{"formula": "Cd3 Mg1 S3 Se1", "sg": "#6", "case": "neutral Cd vacancy defect (site 2 of 3), 32 atoms/cell", "xc": "HSE", "calculated widest gap near the Fermi level [eV]": 2.254, "calculated gap between filled and empty levels [eV]": 2.254}
{"formula": "P1 Te1 U1(100) surface", "sg": "#139", "case": "4.0-Å-thick slab", "xc": "GGA-PBEsol", "surface energy [J/m2]": 1.08}
{"formula": "Al2 Sc3 Zn4(010) surface", "sg": "#12", "case": "6.5-Å-thick slab", "xc": "GGA-PBEsol", "density of states within about 0.2 eV of the Fermi level [states/eV per atom]": 0.886}
{"formula": "Ti6Ga2C", "sg": "Fm-3m", "case": "Al substituting for Ga, 1 in 8", "xc": "GGA-PBEsol", "lattice constant a [Å]": 8.110, "mean distance from the doped site to its 12 nearest neighbours [Å]": 2.878, "change in volume per atom [%]": 0.282}
{"formula": "Ba2 O4 Pb1 Sr1", "sg": "#65", "xc": "MACE-MPA-0 (machine-learned potential)", "remark": "doubtful: the cell and its end members may not have kept one structure", "energy of mixing from Ba3SrO4 and Pb3SrO4 in the Cmmm structure [meV/atom]": -3.323}
{"formula": "Ca4AgPd3Zn2", "sg": "C2", "xc": "HSE", "calculated band gap [eV]": 0.00}
{"formula": "Ag4 Au1 In1", "sg": "#12", "xc": "PET-OMat-S (machine-learned potential)", "remark": "without LO-TO splitting", "highest zone-center phonon [cm-1]": 144}
{"formula": "PdNiSb", "sg": "F-43m", "case": "(110) surface, 10.4 Å film", "xc": "DFT-LDA", "density of states within about 0.2 eV of the Fermi level [states/eV per atom]": 0.757}
{"formula": "Ge2 Mn3", "sg": "#166", "xc": "r²SCAN", "density of states within about 0.2 eV of the Fermi level [states/eV per atom]": 0.478, "spin polarisation near the Fermi level [%]": -52.94, "largest spin moment on one atom [μB]": 2.826}
{"formula": "Cd2 Mg2 S3 Te1", "sg": "#160", "case": "I substituting for Te, 1-in-4 replacement", "xc": "GGA-PBEsol", "remark": "doubtful", "substitution energy [eV]": 0.28}
{"formula": "C2 Cr1 Nb2 W1", "sg": "#99", "case": "neutral C self-interstitial, 24-atom simulation cell, with respect to the elemental phases", "xc": "LAK", "remark": "doubtful: it includes the strain energy of another functional's geometry", "formation energy [eV]": 1.66}
{"formula": "TiSiC2", "sg": "P-4m2", "xc": "MACE-MPA-0 (machine-learned potential)", "elastic constant C44 [GPa]": 61.03, "Poisson's ratio (Hill average)": 0.373}